Computed values

Formula, Space group, System, Functional, Remark, Surface energy [J/m2]
(110) CaRh2Sn surface, Fm-3m, -, r²SCAN, -, 0.96
CdAlAsTe, R3m, (01-18) surface, r2SCAN+rVV10, -, 0.53
(041) Y2Pt4Ga3 surface, Cmce, -, r²SCAN, -, 1.30
YGe3, Cmcm, (170) surface, r²SCAN, -, 0.92
(101) NaCu6In6 surface, Immm, -, r²SCAN, -, 0.77
(100) Y2Co3Al9 surface, Cmcm, without spin polarization, r²SCAN, -, 1.76
(105) ThCr2Si2-type YIr2Si2 surface, -, -, r²SCAN, -, 1.90
(210) NbRhGe surface, Pnma, -, r2SCAN+rVV10, -, 2.31
Pb16Zr12Ti3RuO48, P1, (110) surface, r²SCAN, perhaps lowered by a distortion, 1.14
(001) GeNbTe6 surface, Pm, -, r2SCAN+D4, -, 0.19
(110) Hg8Se7S surface, F-43m, -, r²SCAN, -, 0.20
(001) L10 CrPt surface, -, -, r²SCAN, -, 2.45
(301) NiTaO4 surface, I41md, -, r²SCAN, may be polar, 1.14
(101) Si3C surface, P-4m2, -, r2SCAN+rVV10, -, 0.91
(11-26) CdIn4P4Se surface, R3m, -, r²SCAN, -, 0.75
Hg2Cd2ZnTe5, I-4m2, (001) surface, r2SCAN+rVV10, -, 0.23
InCl3, Cmcm, "(110) surface, another cut", r²SCAN, -, 0.10
Ti3Pt, Pm-3n, (211) surface, r²SCAN, -, 2.18
Pd15InBi4, P4/mmm, (112) surface, r²SCAN, -, 1.13
(100) Pb15CuS48 surface, Cm, -, r2SCAN+rVV10, -, 0.25
(112) Ag16Ga15AlSe24S8 surface, P1, -, r²SCAN, -, 0.51
(10-11) SrLaNi8B2 surface, P6/mmm, without spin polarization, LDA, -, 1.98
(010) Ti3SiO surface, Cmcm, -, r²SCAN, -, 2.03
(31-2) Ca2AgZn3 surface, Cm, -, r2SCAN+rVV10, -, 0.99